Calculated properties

## Ti10Sn3Bi3 (space group P-62m)
DFT-r2SCAN results
Ti–Ti nearest-neighbor distance: 2.63 Å
first-neighbor distance r(Ti–Sn): 2.73 Å
first-neighbor distance r(Ti–Bi): 2.83 Å

## Hf2Nb2Ru (space group I4/mmm)
DFT-r2SCAN results
Nb–Nb nearest-neighbor distance: 2.76 Å
first-neighbor distance r(Hf–Ru): 2.82 Å

## AuBaCa2 (space group Immm, no. 71)
DFT-r2SCAN results
first-neighbor distance r(Ca–Au): 3.03 Å
first-neighbor distance r(Ba–Au): 3.58 Å

## Ni(IO3)2·2H2O (space group Pbca, no. 61)
r2SCAN+rVV10 results
first-neighbor distance r(H–O): 0.98 Å
first-neighbor distance r(I–O): 1.81 Å
first-neighbor distance r(Ni–O): 2.03 Å